Calculated properties

## cobalt nickel germanide CoNi2Ge6 (space group No. 139), (001) plane strained biaxially by -0.5%
DFT-PBEsol results
volume: 15.4 Å³/atom